DFT results

[PBE] (11-20) ordered Mg0.5Zn0.5Se surface (P3m1, no. 156), thickness t = 10.4 Å: computed band gap = 2.2 eV
[LDA] VSnSe4 (P2/m): magnetic moment = 0.1 μB/atom
[r2SCAN] monoclinic LaTaO4 (P2_1/c, no. 14), neutral O vacancy (VO) (site 3 of 4), 24 atoms per supercell: mean outward shift of the defect site's first shell of neighbours = -0.005 Å, largest shift of a host atom = 0.161 Å
[PBE] (10-10) CaMgS2 surface (R-3m, no. 166), thickness t = 4.5 Å: surface energy = 0.7 J/m2
[PET-OMat-S (machine-learned potential)] (11-20) InCu2Sb surface (P-6m2, no. 187), thickness t = 12.6 Å: surface energy = 0.8 J/m2
[PW91] (0001) hcp Ge surface, thickness t = 12.5 Å: work function = 4.4 eV [lab value: Ge (diamond, Fd-3m): work function 5 eV]
[PBE] (10-10) TaNb2N3 surface (P-62m, no. 189), thickness t = 4.5 Å: work function = 4.1 eV
[PBEsol] CdMnSeTe (R3m), (11-20) surface, 8.7 Å film (remark: not the ground state): largest spin moment on one atom = 4.201 μB
[r2SCAN] (111) L12 Fe3Ge surface, thickness t = 4.2 Å: magnetic moment = 2.1 μB/atom
[PBEsol] (110) cubic ScN surface, thickness t = 9.5 Å: electron affinity = 3.0 eV
[PBEsol] MnNiF4 (Cmmm, no. 65), neutral Mn vacancy (VMn), 24 atoms per supercell: mean outward shift of the defect site's first shell of neighbours = 0.128 Å, largest shift of a host atom = 0.205 Å
[PET-OMAD-S (machine-learned potential)] (010) GeZrO4 surface (Cmmm, no. 65), thickness t = 13.4 Å: surface energy = 1.1 J/m2
[TPSS] ordered Hf0.25Zr0.75O2 (P1, no. 1): electron effective mass = 1.84 m_e
[PBE+D3(BJ)] (010) AgCuS surface (Cmcm, no. 63), thickness t = 13.7 Å: ionization potential = 4.8 eV
[PBE+D3(BJ)] Cd5ZnS3Se3 (P3m1, no. 156), substitutional Cl impurity at the S site (ClS) (next to 4 Cd), sublattice concentration 1/9 (remark: doubtful: it includes the strain energy of another functional's geometry): substitution energy = 0.6 eV
[PBEsol] GeSi2 (P-3m1, no. 164), neutral Si vacancy (VSi) (next to 1 Ge and 3 Si), 24-atom supercell, Si-rich conditions: formation energy = 2.2 eV
[PBEsol] SrAlGe (P-6m2), (11-20) surface, 8.6 Å film: work function = 3.8 eV
[PW91] (001) Al2Cu surface (Immm, no. 71), thickness t = 16.6 Å (remark: doubtful: it includes the strain energy of another functional's geometry): surface energy = 0.9 J/m2
[r2SCAN] ordered Ba0.25Ca0.75TiO3 (Im-3m, no. 229) (remark: doubtful: the cell and its end members may not have kept one structure): energy of mixing from BaTiO3 and CaTiO3 in the Pm-3m structure = 8.775 meV/atom
[PBE+D3(BJ)] ordered VW0.5Mo0.5S4 (Pmm2, no. 25), neutral W on the vanadium site (W_V) (site 1 of 2), 24 atoms per supercell (remark: doubtful): density of states within about 0.4 eV of the Fermi level = 0.360 states/eV per atom
[LAK] PtZnO2 (P4/nmm, no. 129), two-dimensional (2D) nanosheet, 3-layer slab: ionization potential = 5.9 eV
[r2SCAN] AgAlW2O8 (P2/c, no. 13): formation energy = -2.3 eV/atom
[AM05] SrSi2, (001)-oriented slab, ca. 8 Å thick, outermost silicon exchanged for germanium: work function = 3.3 eV
[PBEsol] (10-11) hcp Y surface, thickness t = 13.6 Å: mean distance to the nearest neighbour = 3.405 Å, distance between the film's outermost nuclei = 11.05 Å, shortest distance between two atoms = 3.358 Å